We ran PBEsol on HSE06 geometries on Co replacing Zr in monoclinic zirconium(IV) oxide (charge -2, spin 3/2, about C1 symmetry, nucleus: O with 2 Zr at 1.99 to 2.01 Å and 1 Co at 2.16 Å, 2.16 Å from the atom with the most spin) and found that its isotropic ¹⁷O hyperfine coupling a is -11.2 MHz, its axial ¹⁷O hyperfine coupling b (A∥ = a + 2b) is -3.52 MHz, its quadrupole coupling eQVzz/h of ¹⁷O is -0.70 MHz and its net spin on the atom (in its Voronoi cell) is 0.064 electrons.
When Al replacing Y paired with an O monovacancy in C-type yttrium sesquioxide (charge -1, spin 1/2, on the Y site with 6 O at a mean 2.28 Å, about C1 symmetry, nucleus: O with 4 Y at 2.25 to 2.31 Å, 4.16 Å from the atom with the most spin) is calculated with hybrid DFT (HSE06), the isotropic ¹⁷O hyperfine coupling a is -7.10 MHz, the axial ¹⁷O hyperfine coupling b (A∥ = a + 2b) is -1.52 MHz, the quadrupole coupling eQVzz/h of ¹⁷O is -0.79 MHz, the field-gradient asymmetry η is 0.43, the net spin on the atom (in its Voronoi cell) is 0.025 electrons and the net s spin on the atom (in its PAW sphere) is 0.001 electrons.
We ran DD-PBE0 on HSE06 geometries on Fe replacing Ga paired with Li replacing Ga in beta-gallium sesquioxide (charge -1, spin 2, on the Ga site with 4 O at a mean 1.84 Å and the Ga site with 6 O at a mean 2.00 Å, about C1 symmetry, nucleus: O with 3 Ga at 1.86 to 2.07 Å and 1 Fe at 2.12 Å, 2.12 Å from the atom with the most spin) and found that its isotropic ¹⁷O hyperfine coupling a is -9.75 MHz, its axial ¹⁷O hyperfine coupling b (A∥ = a + 2b) is -2.59 MHz, its quadrupole coupling eQVzz/h of ¹⁷O is -2.30 MHz and its net spin on the atom (in its Voronoi cell) is 0.048 electrons.
When Mg replacing Si paired with interstitial Cu in α-quartz silicon(IV) oxide in P3₂21 (charge +2, spin 3/2, about C1 symmetry, nucleus: O with 2 Si at 1.60 to 1.63 Å, 5.28 Å from the atom with the most spin) is calculated with hybrid DFT (HSE06), the isotropic ¹⁷O hyperfine coupling a is -3.86 MHz, the axial ¹⁷O hyperfine coupling b (A∥ = a + 2b) is -5.35 MHz, the quadrupole coupling eQVzz/h of ¹⁷O is -4.55 MHz, the field-gradient asymmetry η is 0.28, the net spin on the atom (in its Voronoi cell) is 0.085 electrons and the net s spin on the atom (in its PAW sphere) is 0.002 electrons.
We ran PBEsol on HSE06 geometries on Tc replacing Hf in monoclinic hafnium(IV) oxide (charge +1, spin 1, about C1 symmetry, nucleus: O with 1 Tc at 2.08 Å and 3 Hf at 2.19 to 2.29 Å, 2.08 Å from the atom with the most spin) and found that its isotropic ¹⁷O hyperfine coupling a is -1.35 MHz, its axial ¹⁷O hyperfine coupling b (A∥ = a + 2b) is 3.08 MHz, its quadrupole coupling eQVzz/h of ¹⁷O is -3.52 MHz and its net spin on the atom (in its Voronoi cell) is 0.065 electrons.
When Mg replacing Al paired with N replacing O in sapphire (aluminum(III) oxide) (charge -1, spin 1/2, about C1 symmetry, nucleus: O with 4 Al at 1.85 to 1.98 Å, 2.63 Å from the atom with the most spin) is calculated with PBEsol on HSE06 geometries, the isotropic ¹⁷O hyperfine coupling a is -7.67 MHz, the axial ¹⁷O hyperfine coupling b (A∥ = a + 2b) is -7.44 MHz, the quadrupole coupling eQVzz/h of ¹⁷O is 2.05 MHz and the net spin on the atom (in its Voronoi cell) is 0.044 electrons.
When Ag replacing Sn in cassiterite (tin(IV) oxide) (charge 0, spin 1/2, about C2h symmetry, nucleus: O with 1 Ag at 2.03 Å and 2 Sn at 2.07 to 2.09 Å, 2.03 Å from the atom with the most spin, mean of 2 alike) is calculated with PBEsol on HSE06 geometries, the isotropic ¹⁷O hyperfine coupling a is -13.2 MHz, the axial ¹⁷O hyperfine coupling b (A∥ = a + 2b) is -5.75 MHz, the quadrupole coupling eQVzz/h of ¹⁷O is 9.08 MHz and the net spin on the atom (in its Voronoi cell) is 0.033 electrons.
When Al on Ge's site next to Y on Ge's site in alpha-quartz GeO2 in P3121 (charge -1, spin 1/2, about C1 symmetry, nucleus: O with 1 Ge at 1.71 Å and 1 Al at 1.72 Å, 2.62 Å from the atom with the most spin) is calculated with r2SCAN on HSE06 geometries (remark: in a test radical the isotropic part was over 25% off the all-electron value), the isotropic ¹⁷O hyperfine coupling a is -13.3 MHz and the axial ¹⁷O hyperfine coupling b (A∥ = a + 2b) is -15.2 MHz.
We ran PBEsol on HSE06 geometries on La replacing Zr paired with Si replacing Hf in HfZrO₄ (hafnium zirconate) in Pc (polar orthorhombic phase, Hf and Zr in alternate (001) planes, charge 0, spin 1/2, about C1 symmetry, nucleus: O with 2 Hf at 2.09 to 2.22 Å, 1 O at 2.19 Å and 1 Zr at 2.20 Å, 2.19 Å from the atom with the most spin) (remark: a lower, rearranged state exists) and found that its isotropic ¹⁷O hyperfine coupling a is -45.3 MHz, its axial ¹⁷O hyperfine coupling b (A∥ = a + 2b) is -56.1 MHz, its quadrupole coupling eQVzz/h of ¹⁷O is -4.30 MHz and its net spin on the atom (in its Voronoi cell) is 0.357 electrons.
We ran DD-PBE0 on HSE06 geometries on N replacing O paired with Na replacing Mg in MgO (magnesium monoxide) in Fm-3m (charge 0, spin 1, about C2v symmetry, nucleus: O with 5 Mg at 2.02 to 2.12 Å and 1 Na at 2.22 Å, 3.08 Å from the atom with the most spin, mean of 4 alike) and found that its isotropic ¹⁷O hyperfine coupling a is -1.68 MHz, its axial ¹⁷O hyperfine coupling b (A∥ = a + 2b) is -1.97 MHz, its quadrupole coupling eQVzz/h of ¹⁷O is 1.13 MHz and its net spin on the atom (in its Voronoi cell) is 0.019 electrons.
When F replacing O paired with F replacing O in zircon (ZrSiO₄) (charge +1, spin 1/2, about C2 symmetry, nucleus: O with 1 Si at 1.64 Å and 2 Zr at 2.14 to 2.33 Å, 2.33 Å from the atom with the most spin, mean of 2 alike) is calculated with r2SCAN on HSE06 geometries (remark: this charge is never the stable one; in a test radical the isotropic part was over 25% off the all-electron value), the isotropic ¹⁷O hyperfine coupling a is -0.27 MHz and the axial ¹⁷O hyperfine coupling b (A∥ = a + 2b) is -0.75 MHz.
We ran r2SCAN on HSE06 geometries on Co replacing Si in sinoite (disilicon dinitride oxide) (charge 0, spin 5/2, about C1 symmetry, nucleus: O with 1 Si at 1.60 Å and 1 Co at 1.78 Å, 1.78 Å from the atom with the most spin) (remark: in a test radical the isotropic part was over 25% off the all-electron value) and found that its isotropic ¹⁷O hyperfine coupling a is -22.2 MHz and its axial ¹⁷O hyperfine coupling b (A∥ = a + 2b) is -2.41 MHz.